First-principles data

| Compound | Case | Functional | Remark | Result |
|---|---|---|---|---|
| reaction Ru(dmbd)(CO)3* → Ru(CO)3* + dmbd* on Ru(0001) precovered with 7.5 H per nm² | 1.59 nm² cell, dmbd: 2,3-dimethylbutadiene | harmonic transition-state theory on rev-vdW-DF2 | this method missed its lab check on clean surfaces' barriers; DFT didn't follow the whole path; may be too fast, as any rise to the separated fragments isn't counted | log10 of the reaction probability per collision from the gas (300 °C, if the layer doesn't block it) 0.0 |
| the reaction Mo((CH3)3CN)2(N(CH3)2)2* → Mo(CH3C(CH2)(CH3)N)((CH3)3CN)(N(CH3)2)2* + H* on Mo(110) precovered with 9.1 O per nm² | 1.75 nm² cell | harmonic transition-state theory on optB88-vdW//rev-vdW-DF2 | the same calculation in rev-vdW-DF2 missed its lab check on clean surfaces' barriers; may be too fast, as any rise to the separated fragments isn't counted | log10 of the reaction probability per collision from the gas (300 °C, if the layer doesn't block it) 0.0 |
| reaction CuCl* → Cu* + Cl* on Al-terminated θ-CuAl2(001) precovered with 15.7 Al per nm² | supercell area of 1.46 nm² | harmonic transition-state theory on RPBE//rev-vdW-DF2 | the surface itself rearranges | log10 of the reaction probability per collision from the gas (300 °C) 0.0 |
| the reaction Ni(iPr-amd)2* → Ni(CH3CH(CH3)NC(CH3)NC(CH3)CH3)(iPr-amd)* + H* on Al/Ni-terminated NiAl(110) precovered with 21.9 Ni per nm² | 1.64 nm² cell, iPr-amd: N,N'-diisopropylacetamidinate | harmonic transition-state theory on r2SCAN+rVV10//rev-vdW-DF2 | the same calculation in rev-vdW-DF2 missed its lab check on clean surfaces' barriers; the barrier may be far too high, as the path may not begin at the reactant's lowest pose; the surface itself rearranges; may include the slab's own magnetism; may be too fast, as any rise to the separated fragments isn't counted | log10 of the reaction probability per collision from the gas (300 °C) 0.0 |